| formula | space group | theory | remark | ω_max(Γ) [cm^-1] |
|---|---|---|---|---|
| tetragonal TiWRh2 | #123 | PET-OMat-S (machine-learned potential) | without LO-TO splitting | 250 |